Calculated properties

InAlP2 (P-4m2), Ta on In's site / HSE06 / nearest-neighbor Ta-P distance (charge state -1) 2.45 Å / tantalum displacement from the lattice site in the -1 charge state 0.02 Å